Calculated properties

crystal	space group	system	functional	remark	result
ZrTe	P-6m2	+2.4% uniaxial strain along [0001]	DFT-PBE	doubtful	mean density of states in a window of roughly ±0.2 eV centred on E_F 0.143 states/eV per atom
ZrIn	P4/nmm, #129	in the unit cell of ZrAg	DFT (r2SCAN)	-	mean density of states in a window of roughly ±0.2 eV centred on E_F 1.221 states/eV per atom; mean carrier speed at the Fermi energy 2.974 10⁵ m/s